crystal, symmetry, system, theory, result
AuLiSe2, No. 15, -, PBE+D4, enthalpy of formation -0.4 eV atom⁻¹
Cd4BeSe2Te3, No. 8, -2% [001] uniaxial strain, r2SCAN, largest Cd–ligand distance in the first coordination shell 2.828 angstrom; average transverse strain 0.801 %
SnMgO2, No. 99, at the lattice parameters of CdSnO2, PBE+D3(BJ)+U, computed Eg 1.4 eV
Bi7Pt4Sb, No. 146, -, PBEsol, lattice parameter a 9.393 angstrom; c-axis lattice parameter 11.76 angstrom; calculated density 13.12 g/cm³; ⟨dNN⟩ 2.740 angstrom